Computed values

Lu3CuSiSe7 (space group P63, no. 173) / PBEsol / density: 7.544 g/cm³ / average nearest-neighbor distance ⟨dNN⟩: 2.426 Å / unit-cell edge length a: 10.03 Å / c: 5.908 Å / average of the 9 shortest interatomic distances from the Lu site: 2.974 Å